DFT results

| compound | symmetry | method | result | expt. |
|---|---|---|---|---|
| BaAl3 | Pmmm | DFT (r2SCAN) | theoretical density 3.46 g cm⁻³; formation energy ΔEcp relative to the most competing phases 36 meV/atom; E_coh 3.46 eV per atom; D(EF) 0.40 per eV per atom | - |
| CaAcSi2 | Pmmn | DFT (r2SCAN) | theoretical density 5.08 g cm⁻³; formation energy ΔEcp relative to the most competing phases 52 meV/atom; E_coh 4.35 eV per atom; D(EF) 0.52 per eV per atom | - |
| gamma2′-AuCd | - | DFT (r2SCAN) | theoretical density 13.65 g cm⁻³; formation energy ΔEcp relative to the most competing phases -4 meV/atom; E_coh 2.46 eV per atom; D(EF) 0.25 per eV per atom | AuCd (trigonal, P31m): density 14.02 g/cm³ (298 K, X-ray density, X-ray diffraction) |
| NdPtSb | P63/mmc | DFT (r2SCAN) | theoretical density 10.40 g cm⁻³; D(EF) 0.349 per eV per atom | - |